DFT-r2SCAN predicts that InPt3C (Pm-3m) has an average volume per atom of 15.1 Å^3/atom.
BLYP gives magnesium dioxide (Cmcm) an average volume per atom of 11.1 Å^3/atom.
DFT-r2SCAN gives Ca4NBiTe (Cmcm) an average volume per atom of 26.5 Å^3/atom.
SevenNet-l3i5 (machine-learned potential) gives Ba2MgIn3 (Cm) (-0.75% biaxial strain in the (001) plane) an average volume per atom of 33.3 Å^3/atom.
DFT (LDA) predicts that MgCa2S3 (Immm) has an average volume per atom of 20.5 Å^3/atom.
DFT-r2SCAN gives Al2InN3 (P-3m1) an average volume per atom of 9.7 Å^3/atom.
MACE-MPA-0 (machine-learned potential) gives VTl2F6 (Fm-3m) (uniaxial strain ε = +1.6% along [111]) an average volume per atom of 19.3 Å^3/atom.
PET-OMat-S (machine-learned potential) predicts that discandium carbide (P-3m1) has an average volume per atom of 18.1 Å^3/atom.
DFT-PBEsol gives In3Ga2Tl2P7 (R3m) an average volume per atom of 24.3 Å^3/atom.
DFT-r2SCAN gives Nb3V2Cr (Cmmm) (+1.2% biaxial strain in the (001) plane) an average volume per atom of 15.5 Å^3/atom.
PET-MAD-S 1.6 (machine-learned potential) predicts that RuTi3CN (Amm2) has an average volume per atom of 12.1 Å^3/atom.
r2SCAN+rVV10 predicts that HgSnSe2 (P63mc) has an average volume per atom of 29.2 Å^3/atom.
DFT-PBEsol gives MgCdHgTe3 (Cm) an average volume per atom of 34.0 Å^3/atom.
DFT-r2SCAN predicts that Ga2ZnS2Te2 (P1) has an average volume per atom of 25.8 Å^3/atom.
DFT (LDA) gives CuRh2Nb (P4/mmm) an average volume per atom of 13.5 Å^3/atom.
Stillinger-Weber (force field) gives Cd2HgS2Te (Imm2) (-1.5% biaxial strain in the (010) plane) an average volume per atom of 27.0 Å^3/atom.